[r2SCAN] Mo₂WTaS₈ (Pmm2, #25): near-Fermi-level density of states (DOS, window half-width ≈ 0.4 eV) = 0.253 states/eV per atom
[PBEsol] Al₂Ga₂AsSb₃ (R3m, #160) (remark: doubtful): near-Fermi-level density of states (DOS, window half-width ≈ 0.4 eV) = 0.038 states/eV per atom
[PBEsol] NiRuSi (Pm, #6), point defect Si(Ru)⁰ (site 1 of 4), simulation box of 24 atoms: near-Fermi-level density of states (DOS, window half-width ≈ 0.4 eV) = 0.602 states/eV per atom
[LAK] Sn₂CSi (P4̄m2, #115), point defect Bi(Sn), substitution level 1/16: near-Fermi-level density of states (DOS, window half-width ≈ 0.4 eV) = 0.105 states/eV per atom
[PBEsol] Ga₂ZrScGe₂ (Amm2, #38), point defect Sc(Ge)⁰ (next to 4 Ga, 2 Ge, 4 Sc and 2 Zr), simulation box of 36 atoms: near-Fermi-level density of states (DOS, window half-width ≈ 0.4 eV) = 0.470 states/eV per atom
[PBE+D3] Al₂NP (R3̄m, #166): near-Fermi-level density of states (DOS, window half-width ≈ 0.4 eV) = 0.198 states/eV per atom
[PBEsol] rock-salt NiO (remark: not the ground state): near-Fermi-level density of states (DOS, window half-width ≈ 0.4 eV) = 0.939 states/eV per atom
[r2SCAN] NiCeAs (P6₃/mmc, #194) (remark: doubtful): near-Fermi-level density of states (DOS, window half-width ≈ 0.4 eV) = 1.104 states/eV per atom, spin polarization around the Fermi energy = 69.06 %